Computed values

| crystal | space group | case | method | result |
|---|---|---|---|---|
| Ba2ZrTiO6 | P4/mmm | (110) in-plane biaxial strain of -1.5% | rigid-ion Morse (force field) | E_strained − E_unstrained 6.099 meV/atom; average in-plane normal stress (+ tensile, − compressive) -4.887 GPa |
| C40 TaSi2 | P6422 | -1.5% uniaxial strain along [1-100] | GGA-PBEsol | electronic DOS in a window of about ±0.2 eV centered on the Fermi energy 0.375 states/eV per atom; E_strained − E_unstrained 3.907 meV/atom; uniaxial stress (tension positive) -5.779 GPa |